Simulation summary

Compound	Symmetry	System	Theory	Conduction-band effective mass [m_e]
In5GaP6	P-4m2	-	r2SCAN	0.09
monoclinic HfPtS₄	P2/m, #10	-1.2% biaxial strain parallel to (100)	rev-vdW-DF2	0.42